First-principles data

| Compound | Space group | Theory | Result |
|---|---|---|---|
| Ba4NiZn3 | Pmm2 | DFT (r2SCAN) | mean Bader charge (Ba) 0.98 e; mean Bader charge (Ni) -1.14 e; mean Bader charge (Zn) -0.92 e |
| PuFe2Si2 | C2/m | DFT (r2SCAN) | mean Bader charge (Pu) 1.37 e; mean Bader charge (Fe) -0.05 e; mean Bader charge (Si) -0.63 e |
| ScZrIrZn | F-43m | DFT (r2SCAN) | mean Bader charge (Sc) 1.60 e; mean Bader charge (Zr) 1.54 e; mean Bader charge (Ir) -2.50 e; mean Bader charge (Zn) -0.64 e |
| Nb2WFe5B2 | P4/mbm | DFT (r2SCAN) | mean Bader charge (Nb) 1.26 e; mean Bader charge (W) 0.24 e; mean Bader charge (Fe) -0.24 e; mean Bader charge (B) -0.78 e |
| Rb2UTe4 | I4/mmm | r2SCAN+rVV10 | mean Bader charge (Rb) 0.82 e; mean Bader charge (U) 1.69 e; mean Bader charge (Te) -0.84 e |
| Sc10Bi3Te3 | P-62m | DFT (r2SCAN) | mean Bader charge (Sc) 1.20 e; mean Bader charge (Bi) -2.08 e; mean Bader charge (Te) -1.90 e |
| RbTiP2O7 | P21/c | r2SCAN+U | mean Bader charge (Rb) 0.90 e; mean Bader charge (Ti) 2.18 e; mean Bader charge (P) 3.88 e; mean Bader charge (O) -1.55 e |
| AgCrS2 | P6_3/mmc | DFT (r2SCAN) | mean Bader charge (Ag) 0.35 e; mean Bader charge (Cr) 1.42 e; mean Bader charge (S) -0.88 e |
| Rb3NpSe4 | P2/c | r2SCAN+rVV10 | mean Bader charge (Rb) 0.79 e; mean Bader charge (Np) 1.88 e; mean Bader charge (Se) -1.06 e |
| In2Se2S | I4_1md | r2SCAN+rVV10 | mean Bader charge (In) 1.18 e; mean Bader charge (Se) -0.74 e; mean Bader charge (S) -0.87 e |
| Ca3Au9In2 | Immm | DFT (r2SCAN) | mean Bader charge (Ca) 1.48 e; mean Bader charge (Au) -0.65 e; mean Bader charge (In) 0.69 e |
| TlMnSbCl6 | P312 | r2SCAN+U+rVV10 | mean Bader charge (Tl) 0.79 e; mean Bader charge (Mn) 1.46 e; mean Bader charge (Sb) 1.71 e; mean Bader charge (Cl) -0.66 e |
| Rb5Hg3F12 | P-62m | DFT (r2SCAN) | mean Bader charge (Rb) 0.91 e; mean Bader charge (Hg) 1.38 e; mean Bader charge (F) -0.72 e |
| ordered Ba0.5Sr0.5GaSi | P-3m1 | DFT (r2SCAN) | mean Bader charge (Ba) 1.15 e; mean Bader charge (Sr) 1.35 e; mean Bader charge (Ga) -0.41 e; mean Bader charge (Si) -0.84 e |
| Ag2HgGeTe3S | Cm | r2SCAN+rVV10 | mean Bader charge (Ag) 0.22 e; mean Bader charge (Hg) 0.23 e; mean Bader charge (Ge) 0.71 e; mean Bader charge (Te) -0.21 e; mean Bader charge (S) -0.75 e |
| Y3Pd5 | P-62m | DFT (r2SCAN) | mean Bader charge (Y) 1.75 e; mean Bader charge (Pd) -1.05 e |
| Dy(IO3)3·2H2O | P-1 | r2SCAN+rVV10 | mean Bader charge (Dy) 2.32 e; mean Bader charge (H) 0.63 e; mean Bader charge (I) 2.72 e; mean Bader charge (O) -1.18 e |
| SrLa2Cu2 | P4/mbm | DFT (r2SCAN) | mean Bader charge (Sr) 0.85 e; mean Bader charge (La) 0.97 e; mean Bader charge (Cu) -1.40 e |
| HfTi2AuC | P4/mmm | DFT (r2SCAN) | mean Bader charge (Hf) 1.76 e; mean Bader charge (Ti) 1.48 e; mean Bader charge (Au) -2.40 e; mean Bader charge (C) -2.32 e |
| Bi2MnInO6 | P1 | r2SCAN+U | mean Bader charge (Bi) 1.91 e; mean Bader charge (Mn) 1.83 e; mean Bader charge (In) 1.95 e; mean Bader charge (O) -1.27 e |
| Ca3Ni7In2 | R-3m | DFT (r2SCAN) | mean Bader charge (Ca) 1.30 e; mean Bader charge (Ni) -0.56 e; mean Bader charge (In) 0.02 e |
| ordered LaGa1.5Al1.5 | P-6m2 | DFT (r2SCAN) | mean Bader charge (La) 1.32 e; mean Bader charge (Ga) -0.93 e; mean Bader charge (Al) 0.05 e |
| LiCrGe2O6 pyroxene | - | r2SCAN+U | mean Bader charge (Li) 0.91 e; mean Bader charge (Cr) 1.93 e; mean Bader charge (Ge) 2.49 e; mean Bader charge (O) -1.30 e |
| SrLa2Se4 | Fd-3m | r2SCAN+rVV10 | mean Bader charge (Sr) 1.55 e; mean Bader charge (La) 1.88 e; mean Bader charge (Se) -1.33 e |
| Cs2PoO3 | P321 | r2SCAN+rVV10 | mean Bader charge (Cs) 0.85 e; mean Bader charge (Po) 1.97 e; mean Bader charge (O) -1.22 e |
| ordered SrHf0.25Ti0.75O3 | Cmmm | DFT (r2SCAN) | mean Bader charge (Sr) 1.63 e; mean Bader charge (Hf) 2.67 e; mean Bader charge (Ti) 2.34 e; mean Bader charge (O) -1.35 e |
| ZrTiGa | P6_3/mmc | DFT (r2SCAN) | mean Bader charge (Zr) 0.76 e; mean Bader charge (Ti) 0.87 e; mean Bader charge (Ga) -1.63 e |
| TlFePaO5 | P-1 | r2SCAN+U | mean Bader charge (Tl) 1.15 e; mean Bader charge (Fe) 1.85 e; mean Bader charge (Pa) 2.99 e; mean Bader charge (O) -1.20 e |
| Ti3V2W(PO4)6 | R3 | r2SCAN+U | mean Bader charge (Ti) 2.37 e; mean Bader charge (V) 1.63 e; mean Bader charge (W) 2.19 e; mean Bader charge (P) 3.91 e; mean Bader charge (O) -1.50 e |
| CaAgSn2 | I4/mmm | DFT (r2SCAN) | mean Bader charge (Ca) 1.34 e; mean Bader charge (Ag) -0.52 e; mean Bader charge (Sn) -0.41 e |
| FeNi5 | Amm2 | DFT (r2SCAN) | mean Bader charge (Fe) 0.42 e; mean Bader charge (Ni) -0.08 e |
| NiPd3Se6 | R3 | DFT (r2SCAN) | mean Bader charge (Ni) 0.52 e; mean Bader charge (Pd) 0.28 e; mean Bader charge (Se) -0.23 e |